Compound  Symmetry  Case  observed  Functional  Remark  Result
Ti2RhNiSb2  R3m  (11-20) slab, 8.4 Å thick film  -  DFT (LDA)  -  electron work function 4.22 eV
KAuO2  Cmcm  (100) surface, 8.7 Å film  -  WC  -  IP 3.58 eV
kotulskite (palladium monotelluride)  P63/mmc  magnesium incorporated on the palladium sublattice, 1 in every 16 substituted  -  DFT-r2SCAN  -  near-Fermi-level density of states (DOS, window half-width ≈ 0.4 eV) 0.500 states/eV per atom
CuZn2GaTe4  I-42m  selenium incorporated on the tellurium sublattice, 1 in every 20 substituted  -  PBEsol+D3(BJ)  doubtful: it includes the strain energy of another functional's geometry  energy of substitution -0.42 eV
Ir3RhAl4  I4/mmm  (100) slab, 4.2 Å thick film  -  DFT-HSE06  -  calculated bandgap energy 0.00 eV
Rb2NiH4  I4/mmm  (100) slab, 14.6 Å thick film  -  PET-OMat-S (machine-learned potential)  -  γ_surf 0.21 J m⁻²
wurtzite MgSe  P63mc  -  a = 4.145, c = 6.723 Å (hexagonal)  DFT-r2SCAN  -  lattice constant a 4.216 Å; c lattice constant 6.805 Å
Cs2SrCdAs2  P-4m2  Rb substituting for Cs, 1 in 8  -  DFT-PBEsol  -  energy of substitution 0.11 eV